Calculated properties

BiSe3 (R3m, rhombohedral); r²SCAN; average DOS within approximately ±0.2 eV of the Fermi level: 0.652 states/eV per atom; average band velocity magnitude at EF: 6.501 10⁵ m/s
HfSiO4 (hafnium(IV) silicate) (P2, monoclinic); SevenNet-l3i5+D3(BJ) (machine-learned potential); formation energy from the elements: -3.04 eV per atom [measured: HfSiO4 (hafnon (zircon structure), I41/amd): formation enthalpy -2050.6 kJ/mol (298 K, drop solution calorimetry)]
Rb2LaLuS4 (C2/m, monoclinic); PBE (remark: doubtful); electron effective mass m*: 0.63 m_0
Ir2PtNiSi4 (Pm, monoclinic), under biaxial strain of -1% in the (100) plane; SevenNet-0 (machine-learned potential); E_strain: 2.135 meV per atom; mean in-plane stress (negative in compression): -2.390 GPa
ordered MoSe1.5Te0.5 (P-6m2, hexagonal), 15% unlike-species pairs, P3m1 ordering; PBE+D3(BJ); volume: 20.7 Å³ per atom
K2GaBO4 (F-43m); r²SCAN; volume: 13.4 Å³ per atom
CdI2-type palladium ditelluride, 3 GPa; LDA; average DOS within approximately ±0.2 eV of the Fermi level: 0.484 states/eV per atom
cinnabar-type mercury(II) telluride, under biaxial strain of +2% in the (0001) plane; PBE+D3(BJ)-ATM+SOC; E_strain: 2.698 meV per atom; mean in-plane stress (negative in compression): 0.686 GPa